Calculations on tetragonal CuMg₂AlTe₄ (#121) (bands: hse06, direction: fastest, kelvin: 300, field: 20, length: 50, height: 0.33) with ensemble Monte Carlo (on r2SCAN's valleys corrected by HSE06, with an input set by hand) (remark: with an input chosen by hand) yield an average electron velocity over the first 50 nm at 20 kV/cm of 0.92 10⁷ cm/s and a Monte Carlo electron mobility along the field of 810 cm²/(V s).

With ensemble Monte Carlo (on r2SCAN's valleys corrected by HSE06), we obtain for tetragonal silver gallium ditelluride (#122) an average electron velocity over the first 50 nm at 20 kV/cm of 2.05 10⁷ cm/s and an electron drift velocity v_d at E = 20 kV/cm of 0.699 10⁷ cm/s.

With ensemble Monte Carlo (on r2SCAN's valleys corrected by HSE06), we obtain for defect chalcopyrite HgAl₂S₄ an average electron velocity over the first 50 nm at 20 kV/cm of 0.33 10⁷ cm/s and an electron drift velocity v_d at E = 20 kV/cm of 0.356 10⁷ cm/s.